| compound | case | functional | remark | energy above the average of the two neighbouring charge states (positive values indicate a form that is never stable) [eV] |
|---|---|---|---|---|
| amorphous InGaZnO4 generated with a cooling rate of 3 K/ps | O vacancy (charge +1; the missing O was bonded to 3 In; nearest metals In at 2.1 Å, In at 2.2 Å, In at 2.3 Å, Zn at 2.9 Å and Ga at 3.4 Å) | HSE06 hybrid DFT | not checked against measurements; a learned potential made the glass | 0.28 |
| amorphous InZnO_x (In/Zn = 2/1) | O vacancy holding one H (charge 0; as H on metal; the missing O was bonded to 3 In; nearest metals In at 1.7 Å, Zn at 2.4 Å, In at 2.5 Å, Zn at 2.5 Å and Zn at 3.2 Å) | HSE06 hybrid DFT | not checked against measurements; a learned potential made the glass; the structure isn't a minimum in HSE06; it may ionize in a larger cell | 0.90 |
| amorphous In-Ga-Zn oxide (In:Ga:Zn = 3:1:1) | O vacancy (charge +1; the missing O was bonded to 3 In and 1 Ga; nearest metals In at 1.9 Å, Ga at 2.0 Å, In at 2.7 Å, In at 2.7 Å and In at 3.6 Å) | HSE06 hybrid DFT | not checked against measurements; a learned potential made the glass | 0.94 |
| amorphous oxide with a metal composition of In:Ga:Zn = 1:1:4 | O vacancy (charge +1; the missing O was bonded to 4 Zn; nearest metals Zn at 1.9 Å, Zn at 2.1 Å, Zn at 2.3 Å, Zn at 3.1 Å and In at 3.5 Å) | HSE06 hybrid DFT | not checked against measurements; a learned potential made the glass | 1.24 |
| amorphous oxide with a metal composition of In:Ga:Zn = 2:1:2 | O vacancy (charge +1; the missing O was bonded to 2 Ga and 1 Zn; nearest metals Ga at 1.6 Å, Zn at 2.2 Å, Ga at 2.7 Å, Zn at 2.9 Å and Ga at 3.4 Å) | HSE06 hybrid DFT | not checked against measurements; a learned potential made the glass | 0.02 |
| amorphous InZnO_x (In/Zn = 5/1) | O vacancy (charge +1; the missing O was bonded to 3 In and 1 Zn; nearest metals In at 1.7 Å, Zn at 2.4 Å, In at 2.7 Å, In at 2.9 Å and In at 2.9 Å) | HSE06 hybrid DFT | not checked against measurements; a learned potential made the glass; it may ionize in a larger cell | 0.60 |
| amorphous oxide with a metal composition of In:Ga:Zn = 1:3:6 | O vacancy (charge +1; the missing O was bonded to 4 Zn; nearest metals Zn at 1.9 Å, Zn at 2.0 Å, Zn at 2.8 Å, Zn at 2.9 Å and Zn at 3.2 Å) | HSE06 hybrid DFT | not checked against measurements; a learned potential made the glass | 0.48 |
| amorphous Ga-Zn oxide (Ga:Zn = 1:5) | O vacancy holding one H (charge 0; as H on metal; the missing O was bonded to 1 Ga and 2 Zn; nearest metals Zn at 1.8 Å, Zn at 2.1 Å, Zn at 2.7 Å, Zn at 2.8 Å and Ga at 2.8 Å) | HSE06 hybrid DFT | not checked against measurements; a learned potential made the glass; the structure isn't a minimum in HSE06 | 1.13 |